Calculated properties

Crystal & Space group & System & Method & Remark & Result \\
\hline
amorphous InGaZnO_x (In/Ga/Zn molar ratio 2/1/3) & - & O atom (bonded to 1 In and 3 Zn; 3.13 Å from the defect) at an O vacancy holding one H (charge -1; as H on metal; the missing O was bonded to 2 In and 2 Zn; nearest metals Zn at 1.8 Å, Zn at 1.9 Å, In at 2.4 Å, In at 3.1 Å and Zn at 3.5 Å) & DFT (r2SCAN) & such values missed their lab check; a learned potential made the glass; the structure isn't a minimum in HSE06; it may ionize in a larger cell; metals trap two of the electrons, and in HSE06 such forms are almost never as stable as charge +1 & oxygen-17 quadrupolar coupling C_Q -1.87 MHz; EFG tensor asymmetry 0.89 \\
2H-MoTe2 (P63/mmc) with V on 2% of the Mo sites (2.6×10²⁰ cm⁻³) & - & bulk layered crystal, periodic array of neutral dopants, at the undoped r2SCAN+rVV10 lattice, no spin-orbit coupling & r2SCAN on r2SCAN+rVV10 geometries & not checked against measurements; the sampled k-points may miss some valleys & valence band maximum relative to the Fermi level in the undoped crystal with the same hole density and a uniform neutralising background 0.096 eV \\
elementary step Al(CH3)3* → Al(CH3)2* + CH3* on RhAl(110) (Al/Rh termination) precovered with 3.0 PF3 per nm² & - & periodic surface cell of 1.01 square nanometres & harmonic transition-state theory on RPBE//rev-vdW-DF2 & a bond is so stretched that an adsorbate may be little more than its pieces; an adsorbed state may be short-lived; the reactant is unbound in this method, so this means little & log10(kf/s⁻¹) at 200 °C 12.3; log10(kf/s⁻¹) at 300 °C 12.4; log10(kf/s⁻¹) at 400 °C 12.4 \\
clean bixbyite In2O3(111) surface & - & B atom (in BCl2; bonded to 2 Cl, and to O of the surface) of reacted BCl3 (split into BCl2 (on O) and Cl (on In)), at a coverage of 0.56/nm² & HSE06 ΔSCF on r2SCAN+rVV10 geometries & not checked against measurements; other products may be lower & B 1s binding energy shift relative to B bonded to 3 Cl in gas-phase BCl3 -2.13 eV \\
C & P63/mmc & graphitic structure, in shear on (0001) along [2-1-10], other stresses relaxed & r2SCAN+rVV10 & - & gap between the layers (at 10.5% shear strain) 3.351 Å; gap between the layers (at 10.9% shear strain) 3.352 Å; gap between the layers (at 11.4% shear strain) 3.353 Å; gap between the layers (at 12.2% shear strain) 3.355 Å; gap between the layers (at 14% shear strain) 3.358 Å; gap between the layers (at 17.5% shear strain) 3.362 Å \\
the reaction SiH3CH3* → SiH2CH3* + H* on Si-terminated tetragonal WSi2(112) precovered with 14.5 Si per nm² & - & 1.24 nm² cell & harmonic transition-state theory on RPBE//rev-vdW-DF2 & the surface itself rearranges; the layer rearranges into a lower form than its reference; an adsorbed state may be short-lived; the search may have missed a lower arrangement of the layer & log10(kf/s⁻¹) at 200 °C 6.3; log10(kf/s⁻¹) at 300 °C 7.2; log10(kf/s⁻¹) at 400 °C 7.8 \\
OH-terminated m-HfO2(001) (7.6 bridging OH nm⁻²) & - & C atom (in C11H24N3Zr; bonded to 3 H, N and Zr) of reacted ZrCp(NMe2)3 (turned into C11H24N3Zr (with H from the slab, on Hf and O)), at a coverage of 0.95/nm² & PBEsol ΔSCF on r2SCAN+rVV10 geometries & not checked against measurements; other products may be lower & C 1s binding energy shift with respect to C bound to 3 H and one N in gas-phase CpZr(NMe2)3 -0.68 eV \\
Zn impurity at the fcc-Cu Σ13(510)[001] STGB & - & segregation site: most open Cu, boundary area per solute atom = 0.98 nm² & DFT (r2SCAN) & this method missed its lab check & impurity segregation energy with respect to the substitutional position in bulk Cu (negative = attractive) -0.21 eV \\